When Y_Ca in AgCaGe₂ [Pnma] (substituted fraction x = 1/8) is calculated with HSE06, the mean density of states in a window of roughly ±0.4 eV centred on E_F is 0.212 states/eV per atom.
We ran HSE06 on v_Y⁰ (site 1 of 3) in Y₅CN₄ [R3̄m] (30-atom supercell) and found that its mean density of states in a window of roughly ±0.4 eV centred on E_F is 0.476 states/eV per atom.
When Li_Mn in MnWVTi [F4̄3m] (substituted fraction x = 1/8) is calculated with vdW-DF-C09, the mean density of states in a window of roughly ±0.4 eV centred on E_F is 1.159 states/eV per atom.
We ran PBEsol on Pd₃Si₄ [C2/m] and found that its mean density of states in a window of roughly ±0.4 eV centred on E_F is 0.318 states/eV per atom.
We ran r2SCAN+D3(BJ) on V₃NbSe₈ [Imm2] and found that its mean density of states in a window of roughly ±0.4 eV centred on E_F is 0.219 states/eV per atom, its degree of spin polarisation around E_F is -14.76 %, its largest on-site spin moment is 1.373 μB and its mixing enthalpy with respect to P63/mmc NbSe₂ and P63/mmc VSe₂ is -0.451 meV per atom.
When v_Ge⁰ in IrGe₂ [Fm3̄m] (24-atom supercell) is calculated with mBEEF, the mean density of states in a window of roughly ±0.4 eV centred on E_F is 0.484 states/eV per atom.
When a neutral Co-on-Pt antisite in Ca2CoPtN [P4/mmm] (30-atom cell) is calculated with PBEsol, the mean density of states in a window of roughly ±0.4 eV centred on E_F is 0.575 states/eV per atom, the degree of spin polarisation around E_F is -16.12 %, the total spin magnetic moment of the cell is 1.92 μB and the largest on-site spin moment is 1.726 μB.
We ran HSE06 on B substituting for C (site 2 of 4) in Ta5Nb2C7 [R-3m] (14.3% B) and found that its mean density of states in a window of roughly ±0.4 eV centred on E_F is 0.271 states/eV per atom.